According to r²SCAN+rVV10, the (010) surface of CrB-type YSi (Cmcm) has a workfunction of 2.48 eV.
At the HSE06 level, ordered GeTe0.5Se0.5 (R3m, rhombohedral) shows a calculated smallest direct gap of 1.14 eV and a calculated band gap with SOC of 0.51 eV.
According to HSE06, NbReO6 (P-1) has a calculated smallest direct gap of 2.80 eV and a calculated band gap with SOC of 2.37 eV.
At the HSE06 level, Bi4Ca12K3Se3I3Br6 (Pm-3n, cubic) shows a calculated band gap of 2.26 eV.
At the r²SCAN level, the (111) facet of orthorhombic iridium monosilicide shows an E_surf of 2.06 J/m2.
At the r²SCAN+U+rVV10 level, Cu2Ti5O12 (P21/c) shows a K_0 of 209 GPa.
According to r²SCAN+U, Mg3W2O10 (Pbcn) has a K_0 of 132 GPa.
At the r²SCAN level, the (120) facet of ordered In0.2Ga0.8N (I-4, tetragonal) shows an E_surf of 1.87 J/m2.
At the r²SCAN level, MnPd4In (P21/m) shows a magnetic moment per atom of 0.00 μB/atom.
At the r²SCAN level, Ti3MgN (Pm-3m, cubic) shows a ΔH_f of -0.78 eV per atom.
At the r²SCAN level, PbCeTh2O8 (P4/mmm) shows a theoretical density of 9.30 g cm⁻³, a signed distance to the hull of all other phases (positive above) of 118 meV atom⁻¹ and a crystal binding energy relative to isolated atoms of 6.60 eV per atom.
At the r²SCAN level, CaAs2O6 (P63/mcm, hexagonal) shows a calculated band gap of 4.43 eV.
According to r²SCAN+rVV10, the (110) facet of ReLiO2F4 (P-421m, tetragonal) has an E_surf of 0.24 J/m2.
According to r²SCAN, the (310) facet of TaRaO3 (Pm-3m, cubic) has a workfunction of 2.05 eV.
At the r²SCAN level, SnMn4Se8 (F-43m, cubic) shows a site magnetic moment (max.) of 3.88 μ_B, a magnetic polarization J of 0.59 T, a magnitude of the spin polarization at the Fermi level of 83 % and an energy by which FM order is favored over the best competing order of 28 meV per magnetic atom.
According to r²SCAN, Ti3N2 (C2/m) has a ΔH_f of -1.67 eV per atom.
At the r²SCAN+rVV10 level, InCd3Cu8GdGe3Te4Se12 (Pm, monoclinic) (remark: the magnetic order is undecided) shows a magnetic moment per atom of 0.22 μB/atom.
At the r²SCAN level, Mg3MoO6 (R3) shows a theoretical density of 4.20 g cm⁻³, a signed distance to the hull of all other phases (positive above) of 44 meV atom⁻¹ and a crystal binding energy relative to isolated atoms of 5.42 eV per atom.
According to r²SCAN+rVV10, Mg2Sn3Se6S2 (P213) has a mean atomic volume of 25.0 Å³ per atom.
According to the study of a defect (r²SCAN+rVV10, against HSE06's band edges, with one trapped carrier's self-interaction removed), Si substituting for P in SnPbP4N8 (Cm, monoclinic) has a ΔH_f of the defect at E_F = E_VBM + E_g/2 in its most favorable growth limit of 0.85 eV.
At the r²SCAN level, Gd3SiO5N (Cmc21, orthorhombic) shows a theoretical density of 7.26 g cm⁻³, a signed distance to the hull of all other phases (positive above) of 17 meV atom⁻¹ and a crystal binding energy relative to isolated atoms of 6.82 eV per atom.
At the r²SCAN level, TaLiCs2S4 (C2, monoclinic) shows a magnetic moment per atom of 0.00 μB/atom.
At the r²SCAN level, Ta2HfB2 (P42/mnm, tetragonal) shows a modulus of rigidity of 165 GPa and a Young's modulus of 401 GPa.
According to r²SCAN, CaSrLi3PN4 (P21, monoclinic) has a K_0 of 75 GPa.